compound	case	theory	mean length of its O-Hf bonds to the surface (before the kick) [Å]	QTAIM charge of the kicked O atom prior to the kick [e]	mean partial charge from Bader analysis on the hafnium attached to it before momentum transfer [e]
clean monoclinic HfO<sub>2</sub>(-111) surface	recoil ejection of O from the surface, kick 25° from the outward normal at a random open azimuth to the O atom, which has 2 O-Hf bonds to the surface and is outermost, 1.31 nm² cell at 0 K	r²SCAN	1.96	-1.20	2.60